{"compound": "double perovskite BiInCs2Br6", "method": "r2SCAN", "K0 [GPa]": 16}
{"compound": "ordered Hg0.375Zn0.625Se", "space_group": "P3m1", "method": "PET-OMat-S (machine-learned potential)", "K0 [GPa]": 49}